Formula  Space group  Case  Functional  Remark  Result
Hf1 S1 Se5 Sn2  P3m1  -  r²SCAN+rVV10  -  volume 26 Å³/atom
Co1 Cu1 Nb2  I4/mmm  -  r²SCAN+rVV10  -  volume 14 Å³/atom
Al1 Fe1 Mn7 Ta3  P3m1  -  SOGGA  -  volume 12 Å³/atom
Bi2 S4 Sr1  Cmcm  -  LDA  doubtful: it includes the strain energy of another functional's geometry  enthalpy of formation -1.0 eV atom⁻¹
In3Al2GaN5Sb  Cm  -  PET-OMat-S (machine-learned potential)  -  lowest zone-centre optic mode frequency (negative when imaginary) 33.59 cm-1
Cd5 S1 Se3 Te1  I4mm  -  PBEsol  -  volume 23 Å³/atom
C4 Se6  P21/c  pressurized to 2 GPa  r²SCAN+D3(BJ)  -  theoretical Eg^dir 1.209 eV
Au2 Pd1  C2/m  -  r2SCAN  -  volume 17 Å³/atom
Co1 Ni16 Ru1  C2/m  -  r2SCAN  doubtful: it includes the strain energy of another functional's geometry  enthalpy of formation 0.0 eV atom⁻¹
Cr7Ge  Pm-3  -1% biaxial strain in the (111) plane  LDA  -  D(E) averaged from about 0.2 eV below to about 0.2 eV above EF 0.977 states/eV per atom
Mn2Pd3  I4/mmm  spins parallel  PBEsol  -  net spin moment 1.8 Bohr magnetons per atom
BaSrZr2O6  Amm2  -  SCAN  -  enthalpy of formation -3.7 eV atom⁻¹